First-principles data

Within GGA-PBEsol, HfPdIn2 (P4/mmm) is found to have an elastic stiffness constant C$_{13}$ of 108.2 GPa, an elastic stiffness constant C$_{33}$ of 146.1 GPa, an elastic stiffness constant C$_{44}$ of 76.90 GPa, a direction-averaged Drude plasma frequency of 4.898 eV, a Drude ħω_p (ab-plane component) of 4.734 eV and a c-axis Drude plasma frequency of 5.210 eV.
Within GGA-PBEsol, ScCsC2S6 (R-3, No. 148) is found to have an elastic stiffness constant C$_{13}$ of 17.59 GPa, an elastic stiffness constant C$_{33}$ of 34.68 GPa, an elastic stiffness constant C$_{44}$ of 5.16 GPa, a polycrystalline Poisson's ratio ν (Hill average) of 0.343, a polycrystalline P-wave velocity of 3.751 km s⁻¹ and a transverse wave speed c$_T$ in a polycrystalline solid of 1.833 km s⁻¹.
Within LDA, Mg$_4$RbP$_2$As (P4/mmm) is found to have an elastic stiffness constant C$_{13}$ of 11.54 GPa, an elastic stiffness constant C$_{33}$ of 46.68 GPa, an elastic stiffness constant C$_{44}$ of 5.86 GPa and a polycrystalline Poisson's ratio ν (Hill average) of 0.280.
Zn$_2$TiSb (I$\bar{4}$m2) was studied in GGA-PBEsol, where its elastic stiffness constant C$_{13}$ equals 55.47 GPa, its elastic stiffness constant C$_{33}$ equals 197.7 GPa, its elastic stiffness constant C$_{44}$ equals 63.15 GPa, its direction-averaged Drude plasma frequency equals 3.767 eV, its Drude ħω_p (ab-plane component) equals 4.022 eV and its c-axis Drude plasma frequency equals 3.196 eV.
Within GGA-PBEsol, IrNaTe$_2$ (P$\bar{3}$m1) is found to have an elastic stiffness constant C$_{13}$ of 31.82 GPa, an elastic stiffness constant C$_{33}$ of 47.31 GPa, an elastic stiffness constant C$_{44}$ of 21.26 GPa, a polycrystalline Poisson's ratio ν (Hill average) of 0.268, a polycrystalline P-wave velocity of 3.320 km s⁻¹ and a transverse wave speed c$_T$ in a polycrystalline solid of 1.868 km s⁻¹.
Within GGA-PBEsol, AlAuPd$_2$ (P4/mmm) is found to have an elastic stiffness constant C$_{13}$ of 162.4 GPa, an elastic stiffness constant C$_{33}$ of 213.2 GPa, an elastic stiffness constant C$_{44}$ of 81.76 GPa, a direction-averaged Drude plasma frequency of 6.593 eV, a Drude ħω_p (ab-plane component) of 6.178 eV and a c-axis Drude plasma frequency of 7.353 eV.
GaCu$_2$Sc (P4/mmm) was studied in HSE, where its elastic stiffness constant C$_{13}$ equals 85.51 GPa, its elastic stiffness constant C$_{33}$ equals 130.5 GPa, its elastic stiffness constant C$_{44}$ equals 18.34 GPa, its polycrystalline Poisson's ratio ν (Hill average) equals 0.383, its polycrystalline P-wave velocity equals 4.365 km s⁻¹ and its transverse wave speed c$_T$ in a polycrystalline solid equals 1.903 km s⁻¹.
ZnCsP (P6$_3$/mmc) was studied in GGA-PBEsol, where its elastic stiffness constant C$_{13}$ equals 9.61 GPa, its elastic stiffness constant C$_{33}$ equals 64.70 GPa, its elastic stiffness constant C$_{44}$ equals 16.61 GPa, its polycrystalline Poisson's ratio ν (Hill average) equals 0.223, its polycrystalline P-wave velocity equals 3.977 km s⁻¹ and its transverse wave speed c$_T$ in a polycrystalline solid equals 2.374 km s⁻¹.